DFT results

initially unpassivated 4H-SiC(11-20) with 7.5 nm⁻² adsorbed F, removal of one surface atom as SiF4(g), surface unit cell of 1.07 nm² by r2SCAN+rVV10 (remark: not checked against measurements; an upper bound) -> minimum removal energy over the sites sampled, any ligands coming from the surface 4.05 eV
Ge(110) with one H on every top Ge atom after H→Cl exchange of 6.6 per nm², removal of one surface atom as GeCl(g), surface unit cell of 1.36 nm² by HSE06//r2SCAN+rVV10 (remark: not checked against measurements; an upper bound) -> minimum removal energy over the sites sampled, any ligands coming from the surface 3.77 eV